near-interface N-Ga3 dangling bond for Si<sub>3</sub>N<sub>4</sub> on GaN(1-100), 1.0 Å into the GaN from interface 2, total charge 0, reaction: N• + H2 → N-H + H by RPBE (remark: one path at one site in one model; the start was held apart, and is no minimum; not checked against measurements) => energy of the initial state relative to the neutral dangling bond alone and H2 in the gas 1.40 eV
threefold-coordinated C atom on a top-layer Si site (three C neighbors, one dangling bond) near the polar 4H-SiC/SiO<sub>2</sub> interface in model 4, 0.9 Å into the 4H-SiC from interface 1, the Si face, (0001), of 4H-SiC against SiO2, total charge 0, reaction: C• + H2 → C-H + H by RPBE (remark: one path at one site in one model; the same calculation in HSE06 missed its lab check) => energy of the initial state relative to the neutral dangling bond alone and H2 in the gas 0.45 eV, energy of the transition state relative to the neutral dangling bond alone and H2 in the gas 1.05 eV, energy of the final state relative to the neutral dangling bond alone and H2 in the gas 0.98 eV, reaction energy from separated reactants to separated products 0.70 eV
Si dangling bond (Si_2O≡Si•) near the interface of the HfO<sub>2</sub>/SiO<sub>2</sub> stack with Si(001) (model 2), 0.5 Å into the Si from interface 4, the lower (001) face of Si against SiO2, total charge 0, reaction: Si• + H2 → Si-H + H by RPBE (remark: one path at one site in one model; the released atom ends up bonded, not free; the same calculation in HSE06 missed its lab check) => energy of the initial state relative to the neutral dangling bond alone and H2 in the gas 0.10 eV, energy of the transition state relative to the neutral dangling bond alone and H2 in the gas 1.05 eV, energy of the final state relative to the neutral dangling bond alone and H2 in the gas 0.15 eV, reaction energy from separated reactants to separated products 1.08 eV
an N dangling bond (backed by two Ga and one Al) near the interface of Si3N4 on the polar faces of Al0.25Ga0.75N, 0.8 Å into the Al0.25Ga0.75N from interface 2, the N face, (000-1), of Al0.25Ga0.75N against Si3N4, total charge 0, reaction: N• + H2 → N-H + H by r²SCAN+rVV10 (remark: one path at one site in one model; the released atom ends up bonded, not free; not checked against measurements) => energy of the initial state relative to the neutral dangling bond alone and H2 in the gas 0.00 eV, energy of the final state relative to the neutral dangling bond alone and H2 in the gas -0.53 eV, reaction energy from separated reactants to separated products -0.19 eV
dangling bond of Si3≡Si• type near the Si(001)/SiO<sub>2</sub> interface (model 3), 0.8 Å into the Si from interface 2, total charge 0, reaction: Si• + H2 → Si-H + H by RPBE (remark: one path at one site in one model; the same calculation in HSE06 missed its lab check) => energy of the initial state relative to the neutral dangling bond alone and H2 in the gas 0.55 eV, reaction energy from separated reactants to separated products 1.40 eV
Si₂Ge-back-bonded Ge dangling bond near the interface of SiO<sub>2</sub> with strain-free Si<sub>0.75</sub>Ge<sub>0.25</sub>(001), 1.4 Å into the Si0.75Ge0.25 from interface 1, total charge 0, reaction: Ge• + H2 → Ge-H + H by HSE06 (remark: one path at one site in one model; the released atom ends up bonded, not free; an end point may not be fully relaxed; the reactants have a lower arrangement; this method missed its lab check) => energy of the initial state relative to the neutral dangling bond alone and H2 in the gas 0.32 eV